1. zircon-type HfSiO4, Si(Hf)-F(O) associate, lowest-energy configuration for each charge state: r²SCAN (remark: not checked against measurements) relaxation volume (charge -1, Fermi level at the valence band top) 8.8 Å³, relaxation volume (charge -1, Fermi level at the conduction band bottom) 4.9 Å³, slope of the formation energy with tensile biaxial strain in the (001) plane (charge -1, Fermi level at the valence band top) -141 meV/%, slope of the formation energy with tensile strain under uniaxial stress along [100] (charge -1, Fermi level at the valence band top, minimum over orientations) -73 meV/%, slope of the formation energy with tensile strain under uniaxial stress along [100] (charge -1, Fermi level at the valence band top, maximum over orientations) -61 meV/%
2. SiBr(CH3)3* → SiBr(CH3)2* + CH3* on W(110): r2SCAN+rVV10//rev-vdW-DF2 (remark: not checked against measurements) reaction energy (each species adsorbed separately) 0.87 eV
3. α-cristobalite SiO2(101) slab bearing 4.9 single silanols (≡Si-OH) per square nanometer of surface, band of the scissor of SiH2 bonded to Cl and O (one mode per cell) at the reacting site after the step O-SiMe3* + SiH2Cl2 → O-SiH2Cl* + SiMe3Cl (earlier: SiMe3(NMe2) binds at O-H and loses NMe2 as HNMe2), slab model with a cell area of 1.6 nm²: rev-vdW-DF2 (remark: such values missed their lab check in r2SCAN+rVV10; the product may have lower forms) harmonic wavenumber 948 cm-1
4. pristine CoO(100) surface, ligand transfer O* + SF4 → O-SF3* + F*, which hands F to a top Co atom (originally bonded to 5 O), in-plane supercell area: 1.42 nm2: r2SCAN+rVV10 (remark: not checked against measurements; a higher saddle may lie on the way; includes a rearrangement of the surface) reverse barrier 0.33 eV
5. pristine Cu2O(111), intact adsorbed EtOH, surface coverage 0.81 nm⁻²: r2SCAN on r2SCAN+rVV10 geometries (remark: another termination may be more stable; the surface is metastable, as it has a lower form; includes a rearrangement of the slab) shift of the vacuum level by the adsorbate (relative to the adsorbate-free surface) -0.81 eV
6. amorphous multicomponent oxide with In, Ga and Zn cations in a mole ratio of 3:1:2, O atom (bonded to 3 In and 1 Zn; 3.13 Å from the defect) at two interstitial H from a split H2 (charge 0; as one H on metal and a hydroxyl; the metals nearest to either H are Zn at 1.6 Å, Zn at 1.9 Å, Ga at 2.3 Å, Zn at 2.5 Å and In at 2.7 Å): r²SCAN (remark: not checked against measurements; a learned potential made the glass; includes a lasting rearrangement of the glass; with the core hole its sign may differ) initial-state O 1s binding-energy shift (relative to its element's mean in the defect-free film) -0.16 eV, initial-state O 1s binding-energy shift (relative to the same atom without the defect) -0.30 eV
7. amorphous indium-gallium oxide (1:1 In:Ga), In atom (bonded to 6 O; 2.66 Å from the defect) at an O vacancy (charge +2; the missing O was bonded to 1 In and 3 Ga; nearest metals Ga at 2.2 Å, Ga at 2.3 Å, Ga at 2.3 Å, In at 2.7 Å and Ga at 3.0 Å): LAK on r2SCAN geometries (remark: such values missed their lab check, which had only other elements; a learned potential made the glass) quadrupole coupling C_Q of ¹¹⁵In 269 MHz
8. Ge_2O≡Ge• dangling bond with added SH, near the HfO2/Ge(001) interface, 0.3 Å deep in Ge, interface 2, bottom Ge(001)/HfO2 interface: HISS (remark: one site in one model; the site was built around H, so may be tight; a lower structure may be missing; a nearby site is lower; a lower state of another sort isn't counted; not checked against measurements) binding energy (positive if bound) relative to a free SH radical (charge 0 before and after) 1.58 eV, binding energy (positive if bound) relative to a free SH radical (Fermi level at mid-gap of Ge) 1.39 eV, binding energy (positive if bound) relative to a free SH radical (Fermi level at the CBM of Ge) 0.93 eV